DFT (r2SCAN) run on Sc5Sn3 (space group P6_3/mcm) finished: net spin moment = 0.00 μB/atom